DFT results

Q: What does r2SCAN ΔSCF on r2SCAN+rVV10 geometries give for an I atom (bonded to Si; accepting 2 H bonds from O; one of 2 alike) of intact adsorbed SiH2I2 on α-Al<sub>2</sub>O<sub>3</sub> (0001) (hydroxylated, bridging OH: 15.3 nm⁻²) (surface coverage 0.73 nm⁻²) (remark: its lab check passed, but had no case like this)?
A: The I 3d5/2 core-electron binding energy (CEBE) from the adsorbate-free substrate's vacuum level on a scale anchored to one measured line is 623.28 eV.